Simulation summary

PdAuO2 (P63/mmc)
functional: HSE06
electronic DOS in a window of about ±0.4 eV centered on the Fermi energy: 0.461 states/eV per atom